According to r2SCAN with semicore states, an O atom (bonded to 2 In and 1 Ga at 1.84 to 2.17 Å) in amorphous In-Ga oxide (In:Ga = 1:5) (defect-free, quenched sample 5) (remark: such values missed their lab check; a learned potential made the glass) has a ¹⁷O QCC (C_Q) of -3.17 MHz.